According to transition-state theory on rev-vdW-DF2//r2SCAN+rVV10, the reaction MoOF4 → MoOF3* + F* on bare Ru(0001) (1.01 nm² cell, gas at 10 Pa) (remark: this method missed its lab check on sticking probabilities; a higher saddle may lie on the way; the adsorbed molecule has a nearly broken bond) has a Arrhenius activation energy of the reaction from the adsorbed state (250 °C) of 0.15 eV, a log10 of the rate constant of the reaction from the adsorbed state in s⁻¹ (250 °C) of 11.3 and a log10 of the forward rate per site in s⁻¹, ignoring the reverse reaction (250 °C) of 4.2. At the transition-state theory on HSE06-D3(BJ)//r2SCAN+rVV10 level, the reaction [C4H10O3P]* + Ru(tmm)(CO)3 → [C4H10O3P]Ru(tmm)(CO)2* + CO (Ru(tmm)(CO)3 = tricarbonyl(trimethylenemethane)ruthenium) at a full inhibitor layer of butylphosphonic acid (bound by BuPO3H2 + OH* → PC4H10O3* + H2O; 5.4 per nm²) on amorphous Al$_2$O$_3$ with 7.2 OH/nm² (A = 1.11 nm², P = 10 Pa) (remark: not checked against measurements; from a constrained structure, not a true saddle; one patch of a glass that a learned potential made; the reference layer relaxed to a lower form; the slab has a lower form; with estimated vibrations) shows a Arrhenius activation energy of the reaction from the adsorbed state (250 °C) of 3.87 eV, a log10 of the rate constant of the reaction from the adsorbed state in s⁻¹ (250 °C) of -25.4 and a log10 of the reaction probability per collision (250 °C) of -38.9. According to transition-state theory on r2SCAN+rVV10, the reaction Hf(NMe2)4 → C8H23HfN4* + H* (by C-H scission; Hf(NMe2)4 = tetrakis(dimethylamido)hafnium) at a full inhibitor layer of butyl(dimethylamino)dimethylsilane (bound by SiMe2(nBu)(NMe2) → SiC8H20N* + ½ H2; 1.3 per nm²) on bare Cu(111) (1.48 nm² cell, gas at 10 Pa) (remark: not checked against measurements; with estimated vibrations) has a Arrhenius activation energy of the reaction from the adsorbed state (250 °C) of 1.33 eV, a log10 of the prefactor of the reaction from the adsorbed state in s⁻¹ (250 °C) of 9.9, a log10 of the rate constant of the reaction from the adsorbed state in s⁻¹ (250 °C) of -3.0, a log10 of the reverse rate constant in s⁻¹ (250 °C) of 8.3 and a log10 of the reaction probability per collision (250 °C) of -14.6. According to transition-state theory on optB88-vdW//r2SCAN+rVV10, the reaction O-H* + Ru(tmm)(CO)3 → O-Ru(CO)3(tmm·H)* (Ru(tmm)(CO)3 = tricarbonyl(trimethylenemethane)ruthenium) at a full inhibitor layer of trimethoxy(propyl)silane (bound by Si(nPr)(OMe)3 + H* → SiC5H13O2* + CH4O; 2.0 per nm²) on amorphous WO3 with 4.1 OH per nm² (a model of tungsten's native oxide) (1.46 nm² cell, gas at 10 Pa) (remark: not checked against measurements; a structure isn't fully relaxed; an upper limit; from a constrained structure, not a true saddle; one patch of a glass that a learned potential made; other bonds change too; the true top may be higher; with estimated vibrations) has a Arrhenius activation energy of the reaction from the adsorbed state (250 °C) of 1.47 eV, a log10 of the rate constant of the reaction from the adsorbed state in s⁻¹ (250 °C) of -1.1 and a log10 of the reaction probability per collision (250 °C) of -12.7. At the transition-state theory on optB88-vdW//r2SCAN+rVV10 level, the reaction tBuCOOH → C5H9O* + O* + H* (in which further bonds part too; tBuCOOH = pivalic acid) on bare Mo(110) surface (A = 1.12 nm², P = 10 Pa) (remark: r2SCAN+rVV10 missed its lab check on sticking probabilities) shows a Arrhenius activation energy of the reaction from the adsorbed state (250 °C) of 0.34 eV, a log10 of the rate constant of the reaction from the adsorbed state in s⁻¹ (250 °C) of 9.8 and a log10 of the reaction probability per collision (250 °C) of 0.0. According to transition-state theory on optB88-vdW//r2SCAN+rVV10, the reaction Ru(tmm)(CO)3 → Ru(tmm)(CO)2* + CO* (Ru(tmm)(CO)3 = tricarbonyl(trimethylenemethane)ruthenium) at a full inhibitor layer of bis(dimethylamino)dimethylsilane (bound by SiMe2(NMe2)2 → SiC6H17N2* + ½ H2; 1.2 per nm²), less one molecule per cell, on bare Pt(111) (1.67 nm² cell, gas at 10 Pa) (remark: not checked against measurements; with estimated vibrations) has a Arrhenius activation energy of the reaction from the adsorbed state (250 °C) of 0.35 eV, a log10 of the rate constant of the reaction from the adsorbed state in s⁻¹ (250 °C) of 9.7, a log10 of the reverse rate constant in s⁻¹ (250 °C) of 7.4 and a log10 of the forward rate per site in s⁻¹, ignoring the reverse reaction (250 °C) of 4.2. At the transition-state theory on r2SCAN+rVV10 level, the reaction OH* + phenol → OPh* + H2O on amorphous SiO$_2$ with 4.1 OH/nm² (A = 1.45 nm², P = 10 Pa) (remark: this method missed its lab check on sticking probabilities; one patch of a glass that a learned potential made; the adsorbed and transition states count from slightly different forms of the surface; the slab has a lower form) shows a Arrhenius activation energy of the reaction from the adsorbed state (250 °C) of 1.41 eV, a log10 of the prefactor of the reaction from the adsorbed state in s⁻¹ (250 °C) of 13.2 and a log10 of the rate constant of the reaction from the adsorbed state in s⁻¹ (250 °C) of -0.4. At the transition-state theory on optB88-vdW//r2SCAN+rVV10 level, the reaction O-H* + HfCp(NMe2)3 → O-Hf(C5H5)(NMe2)2* + HNMe2 (HfCp(NMe2)3 = (cyclopentadienyl)tris(dimethylamido)hafnium) at a full inhibitor layer of 3-hexyne (bound by hexyne + H* → C6H11*; 2.5 per nm²), less one molecule per cell, on amorphous HfO$_2$ with 6.7 OH/nm² (A = 1.19 nm², P = 10 Pa) (remark: not checked against measurements; one patch of a glass that a learned potential made; with estimated vibrations) shows a Arrhenius activation energy of the reaction from the adsorbed state (250 °C) of 0.72 eV, a log10 of the rate constant of the reaction from the adsorbed state in s⁻¹ (250 °C) of 4.5 and a log10 of the reaction probability per collision (250 °C) of -2.1. At the transition-state theory on optB88-vdW//r2SCAN+rVV10 level, the reaction MoO2Cl2 → MoO2Cl* + Cl* at a full inhibitor layer of pyridine (bound by pyridine → C5H4N* + ½ H2; 4.5 per nm²) on pristine (100) surface of TiN (A = 1.78 nm², P = 10 Pa) (remark: not checked against measurements; from a constrained structure, not a true saddle; the adsorbed precursor is ionized, so this holds only at about one per cell; the top may be a constrained point on the way into the layer; with estimated vibrations) shows a Arrhenius activation energy of the reaction from the adsorbed state (400 °C) of 0.80 eV, a log10 of the rate constant of the reaction from the adsorbed state in s⁻¹ (400 °C) of 6.0 and a log10 of the forward rate per site in s⁻¹, ignoring the reverse reaction (400 °C) of 1.2. According to transition-state theory on HSE06-D3(BJ)//r2SCAN+rVV10, the reaction O-H* + Hf(MeCp)2Me2 → O-Hf(MeCp)2Me* + CH4 (Hf(MeCp)2Me2 = dimethylbis(methylcyclopentadienyl)hafnium) on β-Si3N4(0001) with 6.0 OH and 6.0 NH per nm² (1.50 nm² cell, gas at 10 Pa) (remark: r2SCAN+rVV10 missed its lab check on sticking probabilities; the slab has a lower form) has a Arrhenius activation energy of the reaction from the adsorbed state (250 °C) of 0.44 eV, a log10 of the rate constant of the reaction from the adsorbed state in s⁻¹ (250 °C) of 8.1, a log10 of the reverse rate constant in s⁻¹ (250 °C) of -10.9 and a log10 of the reaction probability per collision (250 °C) of -2.8. At the transition-state theory on r2SCAN+rVV10 level, the reaction SiMe2(NMe2)2 → SiMe2(NMe2)* + NMe2* (with further changes of bonds; SiMe2(NMe2)2 = bis(dimethylamino)dimethylsilane) on bare C54-TiSi2(001) (1.57 nm² cell, gas at 10 Pa) (remark: this method missed its lab check on sticking probabilities; a lower path may exist; other bonds change too; the slab has a lower form) shows a Arrhenius activation energy of the reaction from the adsorbed state (250 °C) of 0.47 eV, a log10 of the prefactor of the reaction from the adsorbed state in s⁻¹ (250 °C) of 11.2, a log10 of the rate constant of the reaction from the adsorbed state in s⁻¹ (250 °C) of 6.6, a log10 of the reverse rate constant in s⁻¹ (250 °C) of 1.0 and a log10 of the forward rate per site in s⁻¹, ignoring the reverse reaction (250 °C) of 2.7. According to transition-state theory on rev-vdW-DF2//r2SCAN+rVV10, the reaction SiMe3(NMe2) → C5H14NSi* + H* (by C-H scission; SiMe3(NMe2) = (dimethylamino)trimethylsilane) on bare Co(0001) surface (A = 0.84 nm², P = 10 Pa) (remark: this method missed its lab check on sticking probabilities) has a Arrhenius activation energy of the reaction from the adsorbed state (250 °C) of 0.43 eV, a log10 of the rate constant of the reaction from the adsorbed state in s⁻¹ (250 °C) of 9.7, a log10 of the reverse rate constant in s⁻¹ (250 °C) of 7.4 and a log10 of the reaction probability per collision (250 °C) of -1.3.